DFT results

## TaInTlKSe4 (I222, No. 23)
r2SCAN results
electron effective mass m*: 1.07 m_0

## Au2MgSiSSe3 (Cm, No. 8)
PBEsol results
electron effective mass m*: 0.12 m_0